Calculated properties

gas-phase dissociation GaHEt → GaH + C2H5
functional: CCSD(T)//ωB97X-D3(BJ)
remark: not checked against measurements
BDE(0 K): 1.24 eV

gas-phase dissociation ZrCpBr2 → ZrBr2 + Cp
functional: ωB97M-V//ωB97X-D3(BJ)
remark: not checked against measurements
BDE(0 K): 4.81 eV

gas-phase dissociation MoCp(CO)(NO) → MoCp(NO) + CO
functional: B2GP-PLYP-D3(BJ)//ωB97X-D3(BJ)
remark: not checked against measurements; the double hybrid and the other functionals disagree; a ground state's spin is unsure
BDE(0 K): 3.17 eV

the gas-phase dissociation SiHMe2 → SiHMe + CH3
functional: ωB97M-V//ωB97X-D3(BJ)
remark: not checked against measurements
BDE(0 K): 2.64 eV